Calculated properties

Cd3SSeTe in Imm2, (100) surface, 8.9 Å film | PBE | ionization energy 5.4 eV
ordered MgSe₀.₇₅Te₀.₂₅(010) in Cm, #8, 6.5 Å slab | LDA | ionization energy 6.1 eV